Al5W (P6322), 0.2 at.% excess W
functional: RPBE + dilute-defect thermodynamics
remark: the same calculation in r2SCAN missed its lab check on diffusion in compounds; a lower path may exist; may depend on the cell's size
effective diffusion activation energy, interstitial W, c direction, 300 °C, including formation and migration contributions: 5.41 eV